Simulation summary

According to OFR2, pyrochlore-type Zr2La2O7 has a calculated widest band gap in the vicinity of the Fermi level of 4.086 eV and a calculated gap between the highest occupied and lowest unoccupied levels of 4.086 eV.
At the vdW-DF2 level, As incorporated on the Se sublattice in AgYSSe (No. 4) (1 out of 8) (remark: doubtful: the moment doesn't fit the electron count, so bands are partly filled on this k-mesh) shows a M_tot per cell of 0.809 μ_B and a largest single-site spin moment (m_max) of 0.242 μ_B.
At the HSE06 level, PtSeTe(010) surface (No. 11) (9.8 Å thick film) shows an E_vac − EF of 5.07 eV.
At the PBEsol level, the (10-10) surface of PdNiCu2 intermetallic (No. 166) (5.2 Å thick film) shows an average distance from each atom to its closest neighbor of 2.445 Å, a geometric slab thickness excluding atomic radii of 4.623 Å and a shortest interatomic contact of 2.353 Å.
At the PBEsol level, NbTaScLuO8 (No. 3) shows an average volume per atom of 11.9 Å³ per atom.
At the PBEsol level, W incorporated on the Mo sublattice in tin molybdenum oxide (SnMoO4) (No. 109) (1 out of 4) (remark: not the ground state) shows an average DOS within approximately ±0.4 eV of the Fermi level of 0.316 states/eV per atom, a spin polarization near EF of 20.27 %, a M_tot per cell of 6.727 μ_B and a largest single-site spin moment (m_max) of 1.316 μ_B.
At the vdW-DF-cx level, scandium indium tungsten oxide (ScInW2O8) (No. 164) (remark: doubtful) shows a hole effective mass mh* harmonically averaged over directions of 2.563 m0.
At the r2SCAN level, neutral Zn on the Cd site (site 2 of 2) in magnesium cadmium zinc sulfide (MgCd2ZnS4) (No. 82) (relative to the pure elements, supercell of 32 atoms) shows a formation energy E_f of -0.18 eV.
At the r2SCAN+D3(BJ)-ATM level, the (100) surface of Ti4Mo intermetallic (No. 87) (10.7 Å thick film) shows a γ_surf of 2.69 J m⁻².
According to AM05, Ga incorporated on the Sn sublattice in Sn2Ge5Si5 (No. 115) (1 out of 4) has a calculated gap between the highest occupied and lowest unoccupied levels of 0.000 eV.
According to LDA, Al3As2Sb(10-10) surface (No. 186) (3.6 Å thick film) has a CBM depth below vacuum of 3.46 eV.
According to rSCAN, zirconium silicide (ZrSi2) (No. 11) has an average DOS within approximately ±0.4 eV of the Fermi level of 0.269 states/eV per atom.
At the r2SCAN+rVV10 level, the neutral C vacancy in Sc4CNO2 (No. 139) (calculated in a cell of 40 atoms) shows an average DOS within approximately ±0.4 eV of the Fermi level of 0.217 states/eV per atom.
At the r2SCAN level, a neutral Ru vacancy (site 2 of 8) in W3MoRu12 (Pmm2) (32-atom cell, from the pure elements) shows a formation energy E_f of 2.74 eV.
At the PBEsol level, Nb3As2P (Imm2) shows an average DOS within approximately ±0.4 eV of the Fermi level of 0.266 states/eV per atom.
According to OFR2, magnesium nickel phosphide (MgNi2P2) (No. 139) has an average DOS within approximately ±0.2 eV of the Fermi level of 0.429 states/eV per atom.
According to PBEsol, Cd incorporated on the In sublattice in AuAg2In intermetallic (No. 119) (1 out of 8) has a substitution energy of -0.03 eV.
At the r2SCAN level, the (001) surface of ScNb2O6 (P21/c) (8.5 Å film) shows an average DOS within approximately ±0.2 eV of the Fermi level of 0.171 states/eV per atom.
According to LDA, the neutral Cd self-interstitial in cesium cadmium phosphide (CsCd4P3) (No. 123) (calculated in a cell of 32 atoms) has a calculated gap between the highest occupied and lowest unoccupied levels of 0.000 eV.
According to PBEsol+U, Ti incorporated on the Y sublattice in 2H delafossite CuYO2 (1 out of 8) has a M_tot per cell of 1 μ_B and a largest single-site spin moment (m_max) of 0.935 μ_B.
According to LDA, molybdenum tin oxide (MoSn2O6) (No. 136) has an average DOS within approximately ±0.4 eV of the Fermi level of 0.392 states/eV per atom, a spin polarization near EF of 25.08 % and a largest single-site spin moment (m_max) of 0.852 μ_B.
At the PBEsol level, MgPt3 (Pm-3m) shows a Poisson's ratio (Voigt–Reuss–Hill average) of 0.305, an isotropic aggregate VP of 4.478 km/s, a transverse acoustic velocity vT in polycrystalline form of 2.371 km/s and a Debye temperature derived from elastic moduli of 320.4 K.
According to MS-B86bl, vanadium incorporated on the Mn sublattice in G-phase Al12Mn (1 out of 4) has an average DOS within approximately ±0.4 eV of the Fermi level of 0.328 states/eV per atom.
According to r2SCAN, Sn substituting for Ge in Ca2GeO4 (Fddd) (1 in 4) has a cell length a of 6.375 Å, a unit-cell edge length b of 10.25 Å, a cell length c of 12.24 Å, an average distance from the impurity site to the 4 nearest atoms of 1.948 Å and a volumetric strain based on volume per atom of 2.502 %.
According to r2SCAN, the neutral Sn self-interstitial in scandium tin nitride (Sc2SnN) (No. 194) (calculated in a cell of 32 atoms) has an average DOS within approximately ±0.4 eV of the Fermi level of 0.387 states/eV per atom.
At the PBEsol level, the (10-10) surface of Hf2AlB6 (P6/mmm) (9.2 Å film) shows an E_vac − EF of 4.34 eV.
According to r2SCAN, the (100) surface of ScMn2Al5 intermetallic (No. 139) (9.8 Å thick film) has a total magnetic moment per atom of 0.83 μ_B/atom.
At the r2SCAN+rVV10 level, MoPt3Pd3 intermetallic (No. 176) shows a heat of formation of -0.21 eV per atom.
At the HISS level, Li5NBr2(010) surface (No. 71) (9.0 Å thick film) shows a calculated bandgap of 2.27 eV.
According to HSE06, the (100) surface of scandium telluride (Sc2Te3) (No. 70) (8.1 Å thick film) has a calculated bandgap of 1.24 eV.
At the optPBE-vdW level, CoNi3Cu4 intermetallic (No. 35) shows an average DOS within approximately ±0.4 eV of the Fermi level of 1.097 states/eV per atom, a spin polarization near EF of -48.58 % and a largest single-site spin moment (m_max) of 1.534 μ_B.
According to r2SCAN, a (001) film of Sc2Ti2CBi2 (about 15 Å thick (on the ordered crystal's own axes)) has an E_vac − EF of 3.06 eV.